DFT results

compound  method  remark  Sharvin-corrected specific resistance [fΩ m²]  average electron reflection coefficient [%]  conductance per area from the Landauer formula [×10¹⁵ S/m²]
Σ3 (112)[1-10] symmetric tilt grain boundary in rock-salt TiC  LAK + Landauer transport  the same calculation in r2SCAN missed its lab check on pure metals' clean boundaries  31.0  91.1  0.02941